At the GW (G0W0@HSE06) level, MgZrTiO5 (Cmc2_1) shows a computed largest eigenvalue gap in the neighborhood of the Fermi level of 5.982 eV and a computed E_LUMO − E_HOMO of 5.982 eV. According to DFT-LDA, HfSnPtS6 (P312) has a CBM effective mass of 0.98 m_e. According to r2SCAN+SOC, Si substituting for Al in Y2Cu3Zn4Al (P-4m2) (1 in 4) has a density of electronic states g(E) within roughly 0.4 eV on either side of the Fermi level of 0.490 states/eV per atom. At the r2SCAN+D3(BJ)-ATM level, an arsenic dopant on a selenium site (AsSe) (site 3 of 4) in InGa7Se4S4 (Pm) (1 in 8) shows a substitution energy E_sub of 1.65 eV.